DFT results

Compound  Symmetry  Case  Method  Remark  Result
Y2ZnGeN4  Fmm2, #42  -  DFT (r2SCAN)  -  median ħω of optical transitions 5.934 eV
ordered MgSe0.25Te0.75  R3m, #160  point defect Bi_Se, 1 in 4  AM05  doubtful: it includes the strain energy of another functional's geometry  substitution energy E_sub 3.31 eV
BSe  -  point defect C_B in a sheet, 1 in 32  DFT-PBEsol  doubtful  net magnetic moment of the simulation cell (spin only) 0.500 μ_B; maximum spin magnetic moment on a single atom 0.089 μ_B
A15 IrTi3  Pm-3n, #223  point defect Al_Ti, 1 in 24  DFT-PBEsol  -  density of electronic states g(E) within roughly 0.4 eV on either side of the Fermi level 1.248 states/eV per atom
Nb2Te  P4/nmm, #129  -  r2SCAN+D3(BJ)  -  unit-cell edge length a 3.472 Å; lattice constant c 10.62 Å; calculated density 8.132 g cm⁻³; average distance from each atom to its closest neighbor 2.857 Å; average layer-to-layer distance 10.62 Å
MnRa2F6  P-3m1, #164  neutral point defect V_Ra, 27-atom cell  DFT (r2SCAN)  -  net magnetic moment of the simulation cell (spin only) 13 μ_B
Bi2O2Te  I4/mmm, #139  point defect Hf_Bi, 1 in 10  DFT (r2SCAN)  -  unit-cell edge length a 3.976 Å; lattice constant c 12.70 Å; average distance from the dopant site to its 4 nearest neighbors 2.074 Å; lattice volume change on a per-atom basis -1.333 %
Ag5Se  P-62m, #189  (10-10)-oriented surface, 13.1 Å film  PET-OMat-S (machine-learned potential)  -  E_surf 0.49 J/m^2
triclinic WCuO4  -  point defect Te_Cu, 1 in 4  PBEsol+DMFT  not the ground state  largest persistent d-electron local moment in the paramagnet 0.933 μ_B; largest instantaneous d-electron local moment 0.995 μ_B
MgLaPd2Zn  I-4m2  -  r2SCAN+SOC  -  density of electronic states g(E) within roughly 0.4 eV on either side of the Fermi level 0.473 states/eV per atom
InSbTe4  C2/m  -  PET-OMAD-S (machine-learned potential)  -  bulk elastic modulus 50 GPa
ZnRh2La2  C2/c, #15  (001)-oriented surface, 3.8 Å film  DFT-PBEsol  -  E_surf 1.29 J/m^2
FeCa3O  Pm-3m, #221  -  DFT-PBEsol  -  bulk elastic modulus 49 GPa
YAsTe  P4/nmm, #129  neutral point defect V_Y, 48-atom cell  DFT (r2SCAN)  doubtful: the cells may differ in a second way, such as a distortion that only some of them made, so their differences needn't come from the stated change  density of electronic states g(E) within roughly 0.4 eV on either side of the Fermi level 0.354 states/eV per atom
Ni3C  P6322, #182  (11-20)-oriented surface, 11.3 Å film  r2SCAN+rVV10  doubtful: it includes the strain energy of another functional's geometry  E_surf 2.81 J/m^2
SnY4Te4  C2/m, #12  -  PET-OMat-S (machine-learned potential)  -  modulus of rigidity (Hill average) 23.15 GPa; Young's modulus E in the Hill approximation 56.94 GPa; Voigt-Reuss-Hill Poisson ratio ν_VRH 0.230